r2SCAN molecular dynamics gives the recoil ejection of HF from the surface of (101) surface of α-cristobalite SiO2 bearing 4.9 single silanols per nm², with 3.7 HF per nm² added (single trajectory, 1.359 eV kick to the whole HF along the outward normal, not covalently bound, F 0.45 Å below the topmost atom, 1.63 nm² surface cell at 0 K) (remark: may be off, as the trajectory didn't conserve energy well) a ΔE_pot at 130.3 fs of 0.66 eV, a ΔE_pot at 164.8 fs of 0.70 eV, a ΔE_pot at 205.3 fs of 0.90 eV and a ΔE_pot at 328.3 fs of 1.05 eV.